DFT-r2SCAN run on wurtzite Al₀.₇₅Sc₀.₂₅N with 8.33% Mg and 8.33% Ti on the cation sublattice, zero stress, single Al₂₈Sc₁₂Ti₄Mg₄N₄₈ SQS, homogeneous polarization switching via the nonpolar h-BN-like phase (remark: the same calculation in r2SCAN+rVV10 missed its lab check; real films switch at far lower fields) finished: Ec,int from the path's maximum slope, forward direction = 10.8 MV/cm, theoretical intrinsic coercivity from the steepest slope of the polarization-reversal path, backward = 9.5 MV/cm
DFT-r2SCAN run on Ge monovacancy near the interface between Al₂O₃ and Ge(001), d = 7.6 Å into Ge, interface 1, upper Ge (001)/Al₂O₃, 4 Ge neighbours bonded to the site, EF = VBM(Ge), referenced to Ge (remark: one site in one model; includes a wider rearrangement of the stack; a nearby site is lower; a lower state of another sort isn't counted; not checked against measurements) finished: defect formation energy E_f for q = -4 = 3.54 eV
DFT-r2SCAN run on NbB2 (P6/mmm), H trapped at a vacancy of B (remark: not checked against measurements; the real crystal is probably full of vacancies, unlike this ideal one) finished: common logarithm of the vacancy content per matrix atom that puts half of the H in H–vacancy complexes at 100 °C = -21.8, common logarithm of the vacancy content per matrix atom that puts half of the H in H–vacancy complexes at 400 °C = -12.4, common logarithm of the vacancy content per matrix atom that puts half of the H in H–vacancy complexes at 800 °C = -8.1
DFT-r2SCAN run on tetragonal Ti₂N (P4₂/mnm, No. 136), Re diffusion by exchange with a vacancy, occupying the Ti lattice site, associated with a missing Ti atom finished: magnetic moment of Re in the lowest-energy state = 0 μ_B, defect-induced volume change upon relaxation, lowest-energy state = -5.7 Å3, shortest Re-N distance in the lowest-energy state = 2.05 Å
DFT-r2SCAN run on m-HfO₂, Hᵢ-Oᵢ, spin magnetic moments of 1 and 0 μB in charge states -2 and -3, respectively, metastable in charge state -3 (remark: one charge is never the lowest (negative U); the pair isn't bound at some charges; the carrier changes its orbital on the way; one vibration describes it poorly; from an extrapolated curve; such barriers missed their lab check, and real ones can be far lower) finished: activation barrier for capture of an electron at charge -2, Marcus model = 0.13 eV
DFT-r2SCAN run on Si(100)-(2×1) dimer rows capped with one Cl per dimer atom, 6.8 Cl per nm² swapped for F, one impact of a neutral 25 eV Ar atom, normal incidence, aimed 0.1 Å from the highest Si atom, on a line passing 0.59 Å from an F 1.5 Å above the top and 0.10 Å from an Si at the top, slab at 0 K, at the moment of greatest force on the projectile (remark: not checked against measurements; one trajectory, not a mean) finished: E_pot relative to the resting slab plus the isolated projectile = 8.44 eV
optB88-vdW//rev-vdW-DF2 run on the reaction BH3* → BH2* + H* on Mo(110) precovered with 10.7 O per nm², 1.12 nm² cell (remark: not checked against measurements; the layer rearranges into a higher form than its reference, and a lower one may exist; the layer rearranges into a lower form than its reference; the layer has a lower arrangement that the search missed) finished: energy change of the surface reaction, each species adsorbed on its own = -0.14 eV
rev-vdW-DF2//r2SCAN+rVV10 run on adsorption structure of C₂H₂ on bare, non-hydroxylated m-ZrO₂(-111), molecular adsorbate, areal density 0.75 nm⁻² finished: E_ads (negative for stable adsorption) = -0.92 eV
optB88-vdW//rev-vdW-DF2 run on reaction Ti(N(CH3)2)2Cl2* → Ti(CH3NCH2)(N(CH3)2)Cl2* + H* on Si-terminated C54-TiSi2(111) precovered with 13.9 H per nm², surface cell area 1.36 nm² (remark: the same calculation in rev-vdW-DF2 missed its lab check on clean surfaces' barriers; the surface itself rearranges; may include a further rebuilding of the surface; it binds differently on the clean surface) finished: ΔETS relative to the clean surface (gas-phase reference for both) = 1.01 eV
DFT-r2SCAN run on Al-doped MgZnO₂ (Pmc2₁) with 3.12% of the Mg sites replaced by Al (6.6×10²⁰ cm⁻³), ordered alloy, neutral dopants in a periodic supercell, undoped r2SCAN lattice parameters, without SOC (remark: not checked against measurements) finished: Fermi level position above the CBM (pristine host, same electron density, compensating jellium) = 0.754 eV
rev-vdW-DF2 run on Hf(NH2)Cp adsorbed on Hf/N-terminated HfN(100) finished: total net Bader charge summed over the adsorbate atoms = -0.13 e, ΔWF on adsorption, 1.03 nm² per adsorbate = 0.01 eV, top harmonic vibrational frequency of the adsorbed species = 3404 cm^-1
HSE06 ΔSCF on r2SCAN geometries run on HfZrO₄ (Pc, No. 7), Ti_Hf-Y_Zr, polar orthorhombic phase, Hf and Zr in alternate (001) planes, charge -1, atom: O with 1 Ti at 1.87 Å, 1 Zr at 2.14 Å and 1 Y at 2.18 Å, 1.9 Å from the defect (remark: such values missed their lab check) finished: O 1s XPS chemical shift vs. the equivalent site in the defect-free crystal = -0.27 eV, O 1s core-level shift with respect to the site-averaged pristine bulk value = -0.51 eV
DD-r2SCAN run on hexagonal La₂O₃ (P-3m1, No. 164), Cr_La, N↑ − N↓ equivalent to 5 μB at q = -2 and 4 μB at q = -3 (remark: one charge is never the lowest (negative U); the spin is unsure; it has rearranged away from the named sites; the host also self-traps holes; such values missed their lab check) finished: free-to-bound emission linewidth at 0 K (hole capture in charge state -3) = 0.37 eV
RPBE on rescaled rev-vdW-DF2 geometries run on substitutional Zr replacing one Ti atom at a depth of 2.2 Å beneath the TiN(100) surface (remark: the same calculation in rev-vdW-DF2 missed its lab check on pure metals) finished: substitution energy of Zr for Ti relative to bulk Zr and bulk Ti = 0.63 eV, segregation energy relative to the equivalent site 4.2 Å below the surface (negative if this site is favored) = 0.19 eV
PBEsol on HSE06 geometries run on w-AlN, B_Al-Zr_Al, charge 0, spin 1/2, about C1 symmetry, nucleus: Al with 4 N at 1.89 to 1.91 Å, 5.31 Å from the atom with the most spin (remark: the sign means little, as η is near 1) finished: ²⁷Al CQ = -1.27 MHz
rev-vdW-DF2 run on the reaction SiH2OC(CH3)(CHC(CH3)(O))* → acac* + SiH2* on Pt(111), acac: acetylacetonate (remark: not checked against measurements) finished: energy change of the surface reaction, each species adsorbed on its own = 0.49 eV
DFT-HSE06 run on rhombohedral LaAlO3 (R-3c), N on O's site, net spin 1 μB at charge 0 and 0 μB at charge -1 (remark: such energies were too low in their lab check) finished: photon energy of vertical emission on electron capture at charge 0, if radiative = 2.44 eV, optical ionization energy (vertical) for electron detrapping from charge -1 = 4.54 eV, Eem^vert (h⁺ capture, initial q = -1) = 0.93 eV, vertical photoionisation energy for hole release from charge state 0 = 3.03 eV
RPBE ΔSCF on r2SCAN+rVV10 geometries run on bare W(110) slab, Al atom (bonded to 3 Cl, and to 3 W of the surface) of intact adsorbed AlCl3, surface coverage 0.88 nm⁻² (remark: its lab check passed, but had no case like this; its calibration, in a metal, may not carry over; at best metastable, as a reacted form is lower) finished: binding energy of the Al 2p3/2 photoemission line (zero at the Fermi level, calibrated using one measured line) = 73.77 eV
rev-vdW-DF2 run on hydroxylated α-cristobalite SiO₂(101) (single silanols, 4.9 OH/nm²), band of the bend of OH bonded to Hf (2 modes per cell) at the reacting site before the step Hf-O-H* + Hf(NMe2)4 → Hf-O-Hf(NMe2)3* + HNMe2 (earlier: HfCl4 binds at O-H and loses Cl as HCl, then H2O replaces the grafted group's Cl with OH, releasing HCl (three times)), cell area 1.6 nm² (remark: not checked against measurements; less sure, as it couples to atoms that were held) finished: IR intensity per cell with the field normal to the surface = 4.1 km/mol
DFT-r2SCAN run on orthorhombic ZrSi₂ (Cmcm, No. 63), Ruᵢ migration, axis convention c < a < b finished: net Bader charge of the Ru atom in the transition state = -1.25 e, μ(Ru) at the transition state = 0 μ_B, relaxation volume at the saddle point = 16.2 Å3, shortest Ru-Si interatomic distance at the saddle point = 2.28 Å, shortest Ru-Zr interatomic distance at the saddle point = 2.80 Å
DLPNO-CCSD(T)/CBS//B3LYP-D4 plus ωB97M-V/SMD solvation run on the aqueous cleavage of the Ge-Si bond of Ge(SiH3)(OH)2-SiH3 (a cluster model of SiGe) by OH⁻, 1 further explicit water, etchant at 1 mol/L, associative path (remark: this method missed its lab check; with so few waters the barrier may be far off; ωB97M-V's barriers for Ge and SiGe are far above those from measured etch rates) finished: Gibbs energy of activation at 25 °C taken as the largest increase from the reactants or any preceding minimum = 71.0 kJ mol⁻¹, log10 of the reaction rate per bond in 1/s from the Eyring equation at 25 °C with 1 M etchant = 0.3
HSE06 on r2SCAN geometries run on a-InGaZnO (In:Ga:Zn = 1:1:4), O atom (neighbours Ga at 1.89 Å (which has 4 O), Zn at 1.97 Å (4 O), Zn at 2.06 Å (4 O), Zn at 2.08 Å (3 O); 2.61 Å from the defect) at an O vacancy holding one H (charge -1; as H on metal; the missing O was bonded to 2 Ga and 2 Zn; nearest metals Zn at 1.3 Å, Ga at 1.9 Å, Ga at 2.4 Å, Zn at 2.5 Å and Zn at 2.9 Å) (remark: such values missed their lab check; a learned potential made the glass; metals trap two of the electrons, and in HSE06 such forms are almost never as stable as charge +1) finished: ¹⁷O quadrupole coupling C_Q (eQV_zz/h) = 2.58 MHz, quadrupolar asymmetry parameter ηQ = 0.52
HSE06 on r2SCAN geometries run on a-InGaZnO (In:Ga:Zn = 5:1:6), Zn atom (bonded to 4 O; 3.19 Å from the defect) at interstitial H (charge -1; as H on metal; nearest metals Zn at 1.7 Å, Zn at 1.8 Å, Zn at 2.9 Å, Zn at 2.9 Å and In at 3.1 Å) (remark: such values missed their lab check; a learned potential made the glass; usually not the lowest form at this charge) finished: ⁶⁷Zn NMR quadrupolar coupling parameter C_Q = 20.0 MHz
r2SCAN+rVV10 run on otherwise pristine InAs(001)-(2×4)β2, reaction Cl* + H* → HCl(g) (recombinative desorption) at a threefold atom at the trench's edge and the dimer atom that it bears (In-Cl and As-H), 2.96 nm² surface cell finished: ZPE correction to the barrier = -0.10 eV, zero-point vibrational energy (ZPVE) correction to the reaction energy for forming the separated products = -0.05 eV